DFT results

BOH(a) → OH(a) + B(a) on the Mo(110) facet; rev-vdW-DF2; transition-state B–O bond length for the bond being broken 2.00 Å; magnitude of the imaginary vibrational wavenumber at the saddle point, slab kept rigid 403 cm⁻¹; net Bader charge of the adsorbate at the transition state -1.04 e; ZPVE correction to the forward barrier height -0.04 eV